Computed values

Crystal; Space group; Method; Bulk modulus [GPa]
CuLiO2; P-1; r2SCAN+U; 88
InNi2Nd2; I41/amd; r2SCAN meta-GGA; 75